DFT results

When the band of the symmetric C-H stretch of CH3 bonded to Si (3 modes per cell) at the reacting site before the step O-SiMe3* + ZnEt2 → O-ZnEt* + SiMe3Et (earlier: SiMe3(NMe2) binds at O-H and loses NMe2 as HNMe2) on α-cristobalite SiO2(101) with 4.9 single silanols per nm² (1.6 nm² cell) is calculated with rev-vdW-DF2 (remark: such values missed their lab check in r2SCAN+rVV10), the intensity-weighted mean harmonic frequency is 2931 cm^-1.